DFT results

Formula & Space group & Method & net magnetization [μB per atom] \\
\hline
Fe$_4$Ru$_8$MgInGa$_2$ & I4/mmm, #139 & r2SCAN & 0.77 \\
FePt$_3$Cu$_4$ & P-1, #2 & r2SCAN & 0.42 \\